When a neutral Sb vacancy (4-fold site) in Sr2Ir4SnSb3 (space group P-4m2) (30-atom cell, from the pure elements) is calculated with optB88-vdW (remark: doubtful: it includes the strain energy of another functional's geometry), the ΔE_f is 1.78 eV.
We ran SevenNet-0 (machine-learned potential) on P_As^{0} in rhombohedral Al4N2PAs (space group R3m, no. 160) (32-atom simulation cell, with respect to the elemental phases) and found that its ΔE_f is -0.66 eV.